DFT results

Task: estimate the rev-vdW-DF2//r2SCAN+rVV10 result for a neutral Bi atom on Si's site in H-covered Si(001)-2×1, strained by −1.5% in its plane (in-plane supercell area 2.29 nm²) (remark: r2SCAN+rVV10 missed its lab check).
Answer: E_seg(L9→L1), that site's H going to ½ H2(g), negative if favourable -1.80 eV